## non-crystalline In-Ga oxide of metal composition In:Ga = 1:1, O atom (of a hydroxyl; neighbours In at 2.11 Å (which has 5 O), In at 2.12 Å (6 O); H at 0.973 Å; 0.97 Å from the defect) at interstitial H (charge +1; as a hydroxyl; nearest metals In at 2.7 Å, In at 2.7 Å, In at 2.8 Å, Ga at 3.0 Å and Ga at 3.4 Å)
LAK on r2SCAN geometries results
remark: such values missed their lab check; a learned potential made the glass; the sign means little, as η is near 1
¹⁷O quadrupole coupling constant (C_Q): -5.74 MHz
electric-field-gradient (EFG) asymmetry η: 0.77

## beta-Ga2O3 (010) (clean surface), surface Ga atom (bonded to H and 3 O; 0.2 Å below the adsorbate-free surface's top heavy atom) beside reacted SiHMe3 (split into C3H9Si (on O) and H (on Ga)), adsorbate coverage of 0.73 per nm²
PBEsol ΔSCF on r2SCAN+rVV10 geometries results
remark: its lab check passed, but had no case like this; the surface is metastable, as it has a lower form; its calibration, in a metal, may not carry over; other products may be lower
binding energy E_b of the gallium 2p3/2 level with respect to the vacuum level of the surface without adsorbates (calibrated to one measured line): 1122.54 eV

## hydroxylated monoclinic HfO2(-111), with 2.3 terminal OH, 2.3 bridging OH and 2.3 H2O per nm², F atom (no bond to the surface; accepting an H bond from O) of reacted NF3 (split into FNO (with O from the slab, with no bond to the surface) and 2 × F (on Hf)), coverage 0.76 per nm²
HSE06 ΔSCF on r2SCAN+rVV10 geometries results
remark: not checked against measurements; other products may be lower; less sure, as electrons probably drifted into a level that the hole pulls down; a charge-transfer final state, so the main line may lie higher
F 1s core-electron binding energy shift (ΔCEBE) relative to F bound to N in an isolated NF3 molecule: -6.27 eV

## a Ga dangling bond (backed by three As) near the interface of HfO2 on GaAs(110), 1.0 Å into the GaAs from interface 2, the lower (110) face of GaAs against HfO2, total charge 0, reaction: Ga• + HCl → Ga-Cl + H
r2SCAN+rVV10 + transition-state theory with a kT/h prefactor results
remark: one path at one site in one model; the released atom ends up bonded, not free; not checked against measurements
decadic logarithm of the ZPVE-corrected rate constant of the reverse reaction in s⁻¹ at 125 °C: -1.8
decadic logarithm of the ZPVE-corrected rate constant of the reverse reaction in s⁻¹ at 400 °C: 4.5

## bare rutile TiO2(110), Cl atom (in Cl3Si; bonded to Si; Cl-Si 2.05 Å; one of 2 alike) of the adsorbed product of the step Si2Cl6 → SiCl3* + SiCl3* (SiCl3 = trichlorosilyl), coverage 0.87 per nm²
r2SCAN ΔSCF on r2SCAN+rVV10 geometries results
remark: not checked against measurements; the product may have lower forms
Cl 2p3/2 core-electron binding energy shift (ΔCEBE) relative to Cl bound to Si in an isolated Si2Cl6 molecule: -2.06 eV
ΔBE_initial(Cl 2p3/2) vs. Cl bonded to Si in Si2Cl6(g): -0.68 eV
screening contribution to the Cl 2p3/2 binding energy shift with respect to Cl bound to Si in gaseous Si2Cl6: -1.38 eV

## clean GaAs(110), strained by +1.5% in its plane, reaction Ga(CH3)3(g) → Ga(CH3)2* + CH3* (dissociative adsorption; Ga(CH3)2 goes to the As atom and CH3 to the Ga atom) at two bonded surface atoms (bare Ga and bare As), 1.39 nm² cell
ωB97M-V//r2SCAN+rVV10 results
remark: not checked against measurements
pre-reaction adsorption energy, negative when bound: -0.96 eV
product energy referenced to the separated reactants: -1.51 eV

## amorphous SiO2 with a surface OH density of 4.1 nm⁻², band of the Hf-N stretch of N bonded to two C and Hf (mixed with the skeletal bend at N bonded to two C and Hf; the lower in wavenumber of 2 such; one mode per cell) at the reacting site before the step O-H* + O-Hf(C5H5)(NMe2)2* → (O)2Hf(C5H5)(NMe2)* + HNMe2 (earlier: HfCp(NMe2)3 binds at O-H and loses NMe2 as HNMe2), 1.5 nm² per periodic cell
r2SCAN+rVV10 results
remark: one small patch, and a learned potential made the glass
share of the assigned vibration in the band: 46 %

## the gas-phase abstraction Mo((CH3)3CN)2Cl2 + H → Mo(CH3C(CH2)(CH3)N)((CH3)3CN)Cl2 + H2
transition-state theory with Eckart tunneling on ωB97M-V//ωB97X-D3(BJ) results
remark: not checked against measurements
log10 of the fraction of collisions leading to reaction at 100 °C (high-pressure limit): -7.8
log10 of the fraction of collisions leading to reaction at 200 °C (high-pressure limit): -6.7
log10 of the fraction of collisions leading to reaction at 300 °C (high-pressure limit): -5.9
log10 of the fraction of collisions leading to reaction at 400 °C (high-pressure limit): -5.3

## GaF3(01-12) with one added GaF3 unit, reaction Ga* + F* + HBr(g) → GaBr* + HF(g) at the added Ga atom (originally bonded to 6 F), 2.01 nm² cell
ωB97M-V//r2SCAN+rVV10 results
remark: not checked against measurements
ligand uptake energy (negative = exothermic): -0.49 eV

## amorphous In-Ga-Zn-O (In:Ga:Zn = 1:4:1), Ga atom (neighbours O at 1.82, 1.86, 1.89 and 1.94 Å; nearest metal In at 3.01 Å; 1.73 Å from the defect) at an O vacancy (charge +2; the missing O was bonded to 3 Ga; nearest metals Ga at 1.7 Å, Ga at 2.3 Å, Ga at 2.3 Å, Ga at 3.4 Å and Ga at 3.6 Å)
LAK ΔSCF on r2SCAN geometries results
remark: not checked against measurements; a learned potential made the glass; without the cell's charged background, about 0.2 eV higher per unit of positive charge
Ga 2p core-level binding energy shift relative to the Ga average in the defect-free film: 0.40 eV

## gas-phase reaction HfCp2Cl2 + Si(NH2)4 → Hf(NH2)CpCl2 + Si(NH2)3(cyclo[CHCHCHCHCH]), second reactant: a molecular model of an amino group; surface modeled: silicon nitride
PW6B95-D3(BJ)//ωB97X-D3(BJ) results
remark: not checked against measurements; the saddle lies below the separated products; another of the model's groups binds in the highest saddle, which may lie too low
activation enthalpy at 298 K relative to the separated reactants on the singlet surface: 105.1 kJ mol⁻¹

## Al-substituted m-phase Hf0.25Zr0.75O2 (P21/c) with an Al cation fraction of 6.25% and a compensating O-vacancy fraction of 1.56%, σ = 0, single SQS configuration, Zr23Hf7Al2O63
LDA results
remark: not checked against measurements
energy above the polar orthorhombic phase (Pca2_1): -34.4 meV per formula unit

## an O vacancy with added N near the interface of amorphous Hf0.5Zr0.5O2 on amorphous SiO2, 1.2 Å into the amorphous Hf0.5Zr0.5O2 from interface 1
HSE06 results
remark: one site in one model; the defect moves or rebonds away from this site; its depth differs with its charge
net magnetic moment (spin only) in charge state +2: 1 μB
nearest-neighbor distance of the N atom, to O, charge state +2: 1.301 angstrom
IAO-based partial atomic charge on N at total charge +2: -0.37 e
largest local magnetic moment by Hirshfeld analysis, on N, charge state +2: 0.52 μB

## non-crystalline Ga-Zn oxide of metal composition Ga:Zn = 1:2, Ga atom (bonded to 4 O; to 5 O without the defect; 2.29 Å from the defect) at an O vacancy with one H 3.8 Å away (charge -1; as H on metal; the missing O was bonded to 2 Ga and 1 Zn; the metals nearest to the vacant site are Zn at 1.7 Å, Ga at 1.8 Å, Zn at 2.1 Å, Zn at 2.4 Å and Zn at 2.8 Å)
r²SCAN results
remark: not checked against measurements; a learned potential made the glass; metals trap two of the electrons, and in HSE06 such forms are almost never as stable as charge +1; without the cell's charged background, about 0.2 eV higher per unit of positive charge; with the core hole its sign may differ
initial-state gallium 1s core-electron binding energy minus its mean value in the film without defects: 0.04 eV
Ga 1s BE shift (initial state only, same atom, defective minus pristine): -0.07 eV

## N2 adsorbed on Mo(110) precovered with 1.1 PhMe per nm², 1.75 nm² cell
rev-vdW-DF2 results
remark: this method missed its lab check on clean surfaces; the clean surface's cell may differ in width
ΔE_ads relative to the clean surface (positive = weaker adsorption): -0.02 eV

## CH3C(CH2)CH3 adsorbed on the N-precovered Al-terminated θ-CuAl2(001) surface (8.2 N atoms/nm²), slab cell with a surface area of 1.46 nm²
r2SCAN+rVV10//rev-vdW-DF2 results
remark: the same calculation in rev-vdW-DF2 missed its lab check on clean surfaces; the surface itself rearranges; the layer rearranges into a higher form than its reference, and a lower one may exist; the layer has a lower arrangement that the search missed; the search may have missed a lower arrangement of the layer; may include a further rebuilding of the surface
energy of adsorption (negative = exothermic): -1.69 eV
ΔE_ads relative to the clean surface (positive = weaker adsorption): -0.54 eV